DFT results

According to r2SCAN+rVV10, cluster of 6 Mg atoms on Al(111) (most stable three-dimensional or standing geometry) has a shortest Mg-Mg distance within the cluster of 2.94 Å, a shortest distance to a surface Al atom of 2.78 Å, a net Hirshfeld spin moment on the cluster of 0.0 μB and an adhesion energy against the free cluster frozen in this shape (positive if bound) of 6.91 eV.
According to GGA-PBEsol, cluster of 5 Mg atoms on Rh(111) (most stable three-dimensional or standing geometry) has a shortest Mg-Mg distance within the cluster of 2.99 Å, a shortest distance to a surface Rh atom of 2.54 Å, a net Bader charge on the cluster of 3.94 e, a net Hirshfeld spin moment on the cluster of 0.0 μB and an adhesion energy against the free cluster frozen in this shape (positive if bound) of 10.28 eV.